r2SCAN molecular dynamics run on initially bare TiN(100), then modified (N replaced by 2 O: 5.6 per nm²), recoil ejection of TiO from the surface, kick along the outward normal to the group TiO as a whole with ligands that it shared with its neighbours, which has 1 Ti-N, 3 Ti-O and 1 O-Ti bonds to the surface and whose Ti is outermost, 0.71 nm² cell at 0 K, one trajectory after a recoil of 13.4 eV finished: normal kinetic energy of TiO at 8.54 fs = 11.32 eV, normal kinetic energy of TiO at 18.08 fs = 8.79 eV, normal kinetic energy of TiO at 28.88 fs = 6.69 eV, normal kinetic energy of TiO at 39.78 fs = 5.10 eV, normal kinetic energy of TiO at 53.32 fs = 3.60 eV, normal kinetic energy of TiO at 69.94 fs = 2.32 eV